formula; symmetry; lab value; theory; energy of formation [eV/atom]
Cu₂B₂SeS₃; No. 5; -; r²SCAN; -0.4
Li4Al4Ti2Nb4WO25; P1; -; r²SCAN; -2.8
Ba6Sn2NI; P21/c; -; HSEsol; -0.9
Ag2HgCl4; Cmmm; -; r2SCAN+rVV10; -0.7
LiSbO₂; No. 14; -; r2SCAN+rVV10; -1.8
Mg₃BN; No. 164; -; GGA-PBEsol; -0.3
LaY₃C₂S₂; No. 166; -; HSE; -1.3
Y₂Te₃; No. 10; -; rev-vdW-DF2; -1.4
2H-WS2; P63/mmc; formation enthalpy = -259.4 kJ/mol, or -0.8962 eV/atom (hexagonal, 298 K); r2SCAN+rVV10; -0.9
Gd2CuO4; I4/mmm; -; r2SCAN+U; -2.9
In₅Ga₂N₇; No. 144; -; r²SCAN; -0.2
ordered Sn₁.₇₅Si₀.₂₅O; No. 5; -; r²SCAN; -1.1
Li₂CuSn; No. 216; -; r²SCAN; -0.3
Cs₄GaAlBi₄; No. 62; -; r²SCAN; -0.5
TaWSi₄; No. 123; -; r²SCAN; -0.3
Tb₂MgNi₆Al₉; No. 191; -; r²SCAN; -0.6
LiVO3; R3c; -; r2SCANh; -2.5
Ga₂Ge₃O₉; No. 8; -; HSE; -1.8
Mg₆GeSe₂S₆; No. 225; -; HSE; -1.2
Y₃As₂Se; No. 71; -; r2SCAN+rVV10; -2.0
PbHfO4; Cmmm; -; r²SCAN; -2.4
ZrSn₃O₈; No. 13; -; r²SCAN; -2.3
V₂IClF₄; No. 51; -; r2SCAN+U+rVV10; -2.4
Ge₂As₂Te₅; No. 156; -; rev-vdW-DF2; 0.0
wurtzite GaP; P63mc; GaP (cubic, F-43m): formation enthalpy = -102 kJ/mol; HSE; -0.5
Fe₃RuB₁₆; No. 10; -; r²SCAN; -0.1
LiDy₆VO₁₂; No. 8; -; r²SCAN; -3.5
ScMo(BO₃)₂; No. 148; -; r²SCAN; -2.7
SbBO₄; No. 141; -; r²SCAN; -1.8
Ca5Hg7O12; C2/c; -; r2SCAN0; -1.6
BaBi₂O₄; No. 12; -; r2SCAN+rVV10; -1.9
Zn₂SiO₄; No. 62; Zn2SiO4 (willemite, R-3): formation enthalpy = -1636.5 kJ/mol, or -2.423 eV/atom (298 K); r²SCAN; -2.2